r2SCAN+rVV10 run on Ir (111), bare, full inhibitor layer of aniline (bound by aniline → aniline*), 1.59 nm² cell, 1.3 molecules per nm² (remark: one more molecule would fit) finished: mean d(N-Ir) of the bonds to the surface = 2.21 Å, mean d(C-Ir) of the bonds to the surface = 2.17 Å, mean Bader (QTAIM) charge of a molecule's largest adsorbed fragment = -0.17 e, μ_cell(inhibited) − μ_cell(uninhibited), positive for the positive end outward = 1.81 e Å